Calculated properties

formula; space group; system; method; remark; result
amorphous In-Ga oxide (In:Ga = 1:5); -; "O atom (bonded to 3 Ga; 3.62 Å from the defect) at interstitial H (charge -1; as a hydroxyl; nearest metals Ga at 2.4 Å, Ga at 2.7 Å, In at 2.7 Å, Ga at 2.8 Å and In at 3.2 Å)"; LAK on r²SCAN geometries; "such values missed their lab check; a learned potential made the glass; it may ionize in a larger cell; metals trap two of the electrons, and in HSE06 such forms are almost never as stable as charge +1"; ¹⁷O quadrupolar coupling constant C_Q 4.89 MHz
migration of C atoms through the bulk iridium lattice; -; -; r²SCAN+rVV10; the same calculation in r2SCAN missed its lab check; diffusion activation energy Q, including any defect formation 1.61 eV
the reaction SiH4* → SiH3* + H* on Ru/Si-terminated CsCl-type RuSi(110) precovered with 3.1 PF3 per nm²; -; 0.97 nm² cell; RPBE//rev-vdW-DF2; -; "activation energy (Ea) relative to the adsorbed reactant state 0.32 eV; transition-state energy relative to the separately adsorbed products 0.41 eV; ETS relative to the gas-phase reactant -0.12 eV; transition-state destabilization relative to the clean surface, both energies referenced to the gas (positive = less stable) 0.41 eV"
beta-gallium sesquioxide; -; vacancy-zirconium pair (V_Ga–Zr_Ga), charge -2, on the Ga site with 4 O at 1.84 to 1.87 Å, atom: Zr with 6 O at 2.05 to 2.09 Å, part of the defect; PBEsol ΔSCF on r²SCAN geometries; such values missed their lab check, which had only other elements; Zr 3d BE shift referenced to the zirconium-on-gallium defect with charge +1 -1.67 eV
amorphous phase of In-Ga-Zn-O with 1:3:6 cation stoichiometry; -; "O atom (bonded to 2 Ga and 2 Zn; to 1 Ga and 2 Zn without the defect; 3.23 Å from the defect) at an O vacancy (charge 0; the missing O was bonded to 1 Ga and 2 Zn; nearest metals Zn at 1.3 Å, Ga at 1.6 Å, Ga at 2.8 Å, Zn at 2.9 Å and Zn at 3.4 Å)"; r2SCAN meta-GGA; "not checked against measurements; a learned potential made the glass; with the core hole its sign may differ"; "initial-state O 1s binding energy relative to the average for oxygen in the defect-free film -0.15 eV; defect-induced initial-state shift in the O 1s binding energy of the same atom 0.28 eV"
α-aluminum(III) oxide; R-3c, rhombohedral; cobalt in an interstitial position (Co_i), charge 0, spin 1/2, about C1 symmetry, nucleus: Al with 5 O at 1.81 to 2.22 Å and 1 Co at 2.07 Å, 2.07 Å from the atom with the most spin; DD-PBE0 on HSE06 geometries; this charge is never the stable one; "²⁷Al quadrupolar coupling constant -19.1 MHz; Voronoi spin population of the atom -0.110 electrons"
TiRu; Pm-3m, cubic; calcium substituting for titanium (Ca_Ti); r2SCAN meta-GGA; -; "Bader charge on Ca 1.13 e; magnetic moment on the Ca atom 0 Bohr magnetons; Ω_rel 7.3 Å^3; minimum Ca-Ru distance 2.75 Å; minimum Ca-Ti distance 3.09 Å"
gas-phase reaction HF + SiCl(OSiH3)3 → HCl + SiF(OSiH3)3; -; "second reactant: a molecular model of a chloride; surface modeled: silica"; ωB97M-V//ωB97X-D3(BJ); not checked against measurements; "Gibbs free energy of reaction at 300 °C and 1 bar -50.2 kJ mol⁻¹; Gibbs free energy of reaction at 400 °C and 1 bar -50.2 kJ mol⁻¹"
monoclinic zirconium(IV) oxide; P21/c, monoclinic; technetium substituting for zirconium (Tc_Zr), charge 0, spin 3/2, about C1 symmetry, nucleus: O with 1 Tc at 2.02 Å and 2 Zr at 2.12 to 2.18 Å, 2.02 Å from the atom with the most spin; DD-PBE0 on HSE06 geometries; -; "¹⁷O A_iso 0.26 MHz; ¹⁷O anisotropic hfi parameter (A∥ − a)/2 2.83 MHz; eQV_zz/h at the ¹⁷O nucleus -3.78 MHz; Voronoi spin population of the atom 0.091 electrons"
an extra Ag atom in borosilicate glass with four B to 15 Si; -; charge 0, mean over cells; r2SCAN meta-GGA; the glass is a bond-switching model; "Bader net charge qB of Ag at the top of the migration barrier 0.14 e; total spin moment at the transition state (TS) of the hop 1 Bohr magnetons; nearest-neighbour distance of Ag at the migration saddle point 2.69 Å; E_strain of the glass (transition state of migration) 0.14 eV"
an extra B atom in amorphous WSi2; -; in one cell, at the highest saddle of the easiest endless path, with nearby atoms Si 2.07, Si 2.10, Si 2.11, Si 2.16, W 2.18 Å away, without zero-point energy; RPBE on rescaled r²SCAN geometries; "not checked against measurements; a site's energy may be too low, if the glass itself settled; for H in metallic glasses such barriers are mostly above the measured ones; a learned potential made the glass"; energy barrier to diffusion E_diff 1.68 eV
β-Si3N4(0001) terminated with 6.0 NH2 and 6.0 NH groups per nm²; -; reaction N-H* + SiH3(NEt2) → N-SiH3* + HNEt2 (first ligand exchange), periodic cell with a 1.50 nm² cross section; HSE06-D3(BJ)//r²SCAN+rVV10; -; "computed thin-slab Eg including surface states prior to reaction 4.14 eV; highest occupied orbital energy E_HOMO of the unreacted slab (vacuum level at zero) -4.87 eV; lowest unoccupied energy level of the starting slab with respect to vacuum -0.73 eV; computed energy gap of the thin slab including surface states at the reaction's saddle point 4.19 eV; computed energy gap of the reacted thin slab including surface states once any gaseous product has left 4.34 eV; E_HOMO (slab, vs. vacuum, after reaction, any gas product removed) -5.15 eV"